gallium nitride (GaN), lithium–tin complex (Li_{Ga}–Sn_{Ga}), charge state 0, C1 symmetry; PBEsol at r2SCAN's lattice; mean Li–N distance (defect Li to 3 N neighbours): 2.004 angstrom